Calculations on BaPdO3 (P63/mmc) with PBE0 (remark: doubtful: it includes the strain energy of another functional's geometry) yield a ΔE relative to P63mc of 13.18 meV/atom.
Calculations on SiC (P42/mnm) with HSE06 (remark: doubtful: it includes the strain energy of another functional's geometry) yield a ΔE relative to P63mc of 87.74 meV/atom.
Calculations on TiTaAlC (P-3m1) with LDA+SOC (remark: doubtful: it includes the strain energy of another functional's geometry) yield a ΔE relative to P63mc of 32.90 meV/atom.